First-principles data

Crystal  Case  Method  Remark  log10 of the relative uptake rate on W(110) versus Si<sub>3</sub>N<sub>4</sub> at 150 °C  log10 of the relative uptake rate on W(110) versus Si<sub>3</sub>N<sub>4</sub> at 250 °C  log10 of the relative uptake rate on W(110) versus Si<sub>3</sub>N<sub>4</sub> at 350 °C
bare W(110) versus amorphous Si3N4 with 4.3 NH2 and 4.3 NH per nm²  initial uptake of dichlorobis(cyclopentadienyl)hafnium after the inhibitor aniline (100 Pa; a full layer wherever it stays), precursor at 10 Pa  transition-state theory on optB88-vdW//r2SCAN+rVV10 (no better than guessing on published processes)  r2SCAN+rVV10 missed its lab check on sticking probabilities; first steps on ideal surfaces, not a film's selectivity; one patch of a glass that a learned potential made; the reference surface relaxed to a lower form; the slab has a lower form; this approach missed its lab check on selectivity; uptake on W(110) may be too high  5.5  4.2  3.5